DFT results

| Compound | System | Functional | Remark | Ti 2p3/2 binding energy (referenced to the Fermi level, calibrated to one measured line) [eV] |
|---|---|---|---|---|
| clean C54-TiSi<sub>2</sub>(001) | surface Ti atom (bonded to 8 Si, and to F of the adsorbate; 0.1 Å above the adsorbate-free surface's top heavy atom; one of 2 alike) beside intact adsorbed BF3, areal coverage of 0.64 per square nanometer | PBEsol ΔSCF on r²SCAN+rVV10 geometries | its lab check passed, but had no case like this; the thin slab distorts; the surface is metastable, as it has a lower form; its calibration, in a metal, may not carry over | 454.08 |